First-principles data

NaPd3Ge2 in Imma, Au substituting for Pd (site 2 of 2), 1 in 18 | DFT-r2SCAN | energy of substitution: 0.9 eV
Ti2NbHf2C5 in R-3m, rhombohedral, Ag substitutional on Ti (Ag_Ti), sublattice concentration 1/8 | DFT-PBEsol | energy of substitution: 7.5 eV
Cu2GeS3 in Imm2, orthorhombic, Se substitutional on S (Se_S) (next to 3 Cu and 1 Ge), sublattice concentration 1/15 | r²SCAN+SOC (remark: doubtful: it includes the strain energy of another functional's geometry) | energy of substitution: 0.4 eV
HgAg2GeS3Te in Cm, monoclinic, P substitutional on Te (P_Te), sublattice concentration 1/4 | DFT-r2SCAN | energy of substitution: 0.8 eV
Ti5Si3 in P63/mcm, C substituting for Si, 1 in 12 | MS-B86bl (remark: doubtful: it includes the strain energy of another functional's geometry) | energy of substitution: 1.9 eV
BaSb3 in C2/m, Si substituting for Sb (3-fold site), 1 in 24 | DFT-r2SCAN | energy of substitution: 0.7 eV
ScYSe2 in P4/mmm, tetragonal, Te substitutional on Se (Te_Se) (next to 2 Sc and 4 Y), sublattice concentration 1/16 | DFT (LDA) (remark: doubtful: it includes the strain energy of another functional's geometry) | energy of substitution: 1.4 eV
SrCa2WN4 in Pmn21, Ag substituting for Sr, 1 in 4 | r²SCAN+D3(BJ) (remark: doubtful: it includes the strain energy of another functional's geometry) | energy of substitution: 5.1 eV
Ru3NbSi2 in P4/mmm, tetragonal, Mo substitutional on Nb (Mo_Nb), sublattice concentration 1/4 | SOGGA (remark: doubtful: it includes the strain energy of another functional's geometry) | energy of substitution: 0.4 eV
pseudowollastonite-type SrSiO3, Cu substitutional on Si (Cu_Si) (site 2 of 2), sublattice concentration 1/6 | DFT-r2SCAN | energy of substitution: 9.9 eV
RhBiF6 in R-3, rhombohedral, Co substitutional on Rh (Co_Rh), sublattice concentration 1/4 | DFT-HSE06 (remark: doubtful: it includes the strain energy of another functional's geometry) | energy of substitution: -1.5 eV
CdCu2SiSe4 in I-42m, tetragonal, N substitutional on Se (N_Se), sublattice concentration 1/16 | DFT-PBEsol | energy of substitution: 1.2 eV